## La2RhAgC (P4/mmm, tetragonal)
r²SCAN results
Re εr at 633 nm wavelength: -1.9
Im(ε) at 633 nm: 18

## ordered W0.5Mo0.5 (Imma, orthorhombic)
r²SCAN results
Re εr at 633 nm wavelength: 5.7
Im(ε) at 633 nm: 29

## BaLa5S6 (C2/m, monoclinic)
r2SCAN+rVV10 results
Re εr at 633 nm wavelength: -1.3
Im(ε) at 633 nm: 1.8

## LaMg3In2 (C2/m, monoclinic)
r²SCAN results
Re εr at 633 nm wavelength: -8.1
Im(ε) at 633 nm: 29

## MgZr12Al3 (P4/mmm)
r²SCAN results
Re εr at 633 nm wavelength: -0.58
Im(ε) at 633 nm: 22

## Sc2PdZn (Fm-3m, cubic)
r²SCAN results
Re εr at 633 nm wavelength: -3.1
Im(ε) at 633 nm: 6.4

## CoZnAs (P4/nmm, tetragonal)
r²SCAN results
Re εr at 633 nm wavelength: 8.0
Im(ε) at 633 nm: 12

## ScZr2Ti3N6 (C2/m, monoclinic)
r²SCAN results
Re εr at 633 nm wavelength: -8.2
Im(ε) at 633 nm: 2.8

## Ta3Rh7 (C2/m, monoclinic)
r²SCAN results
Re εr at 633 nm wavelength: 11
Im(ε) at 633 nm: 32

## ErCoGa (Pnma, orthorhombic)
r²SCAN results
Re εr at 633 nm wavelength: 2.6
Im(ε) at 633 nm: 17

## Cu3Bi (P-3m1, trigonal)
r2SCAN+rVV10 results
Re εr at 633 nm wavelength: -16
Im(ε) at 633 nm: 13

## La4Cu2Sn5 (C2/m)
r²SCAN results
Re εr at 633 nm wavelength: 3.5
Im(ε) at 633 nm: 23